DFT results

Task: estimate the the study of a defect (r2SCAN, along one configuration coordinate) result for In on Sn's site in rutile SnO2 (P42/mnm).
Answer: width of the defect's emission band at half its height, at 300 K 0.62 eV and defect's Huang-Rhys factor 20.6

Task: estimate the the study of a defect (r2SCAN+rVV10, along one configuration coordinate) result for a Si dopant on an O site in α-platinum dioxide (P-3m1).
Answer: width of the defect's emission band at half its height, at 300 K 0.24 eV and defect's Huang-Rhys factor 3.5

Task: estimate the the study of a defect (r2SCAN, along one configuration coordinate) result for a Na dopant on a Cd site in Cd4ZnS5 (R3m).
Answer: width of the defect's emission band at half its height, at 300 K 0.27 eV and defect's Huang-Rhys factor 9.6

Q: What does the study of a defect (r2SCAN, along one configuration coordinate) give for Ca on Zr's site in PbZrO3 (Pbam)?
A: The width of the defect's emission band at half its height, at 300 K is 0.59 eV and the defect's Huang-Rhys factor is 18.8.

Q: What does the study of a defect (r2SCAN+rVV10, along one configuration coordinate) give for a Sb dopant on a Se site in C2N2Se (Cmce)?
A: The width of the defect's emission band at half its height, at 300 K is 0.32 eV and the defect's Huang-Rhys factor is 4.0.

Task: estimate the the study of a defect (r2SCAN+rVV10, along one configuration coordinate) result for a Co dopant on a Si site in Ag2CdSiSe3S (Cm).
Answer: width of the defect's emission band at half its height, at 300 K 0.17 eV

Q: What does the study of a defect (r2SCAN+rVV10, along one configuration coordinate) give for a Bi dopant on a Se site in W3MoSe8 (P-6m2)?
A: The width of the defect's emission band at half its height, at 300 K is 0.14 eV.

Task: estimate the the study of a defect (r2SCAN+rVV10, along one configuration coordinate) result for Bi on Se's site in Ge4SeS3 (P-1).
Answer: width of the defect's emission band at half its height, at 300 K 0.26 eV and defect's Huang-Rhys factor 13.2